{"formula": "monoclinic Sr5N2Se2", "sg": "C2/m", "case": "at 6 GPa", "xc": "LDA", "calculated minimum direct band gap [eV]": 1.077}
{"formula": "Fe5Ga2Si", "sg": "I4/mmm", "xc": "GGA-PBEsol", "atomic volume [Å^3/atom]": 10.9}
{"formula": "monoclinic Fe3Ir5", "sg": "P2/m", "xc": "GGA-PBEsol", "average DOS within approximately ±0.4 eV of the Fermi level [states/eV per atom]": 1.016, "maximum local spin moment [Bohr magnetons]": 2.237}
{"formula": "CrAsS4", "case": "2D form, using the CrPS4 cell parameters", "xc": "rev-vdW-DF2", "EA [eV]": 5.66}
{"formula": "orthorhombic AgAuGa2Se4", "sg": "Aem2", "xc": "r²SCAN", "total energy with respect to the I-4-ordered phase [meV per atom]": 43.66}
{"formula": "Hf4CN2", "sg": "P1", "xc": "r²SCAN", "average DOS within approximately ±0.4 eV of the Fermi level [states/eV per atom]": 0.273, "total energy with respect to the C2/m-ordered phase [meV per atom]": -36.04}
{"formula": "tetragonal HfCr4Al3", "sg": "P4/mmm", "xc": "GGA-PBEsol", "formation enthalpy [eV per atom]": 0.08}
{"formula": "tetragonal MgInSnSb", "sg": "P4mm", "case": "-1.5% [001] uniaxial strain", "xc": "HSE", "calculated electronic band gap [eV]": 0.00}